Simulation summary

When a C atom (in C2H6In; bonded to 3 H and In; one of 2 alike) of reacted InMe3 (split into C2H6In (on O) and CH3 (on Si)) on dried a-SiO₂ with strained, exposed Si atoms and 1.4 free OH groups per nm² (surface concentration Γ = 0.69 nm⁻²) is calculated with PBEsol ΔSCF on r²SCAN+rVV10 geometries (remark: its lab check passed, but had no case like this; one small patch, and a learned potential made the glass; the surface is metastable, as it has a lower form; other products may be lower), the binding energy E_b of the carbon 1s level with respect to the vacuum level of the surface without adsorbates (calibrated to one measured line) is 289.77 eV.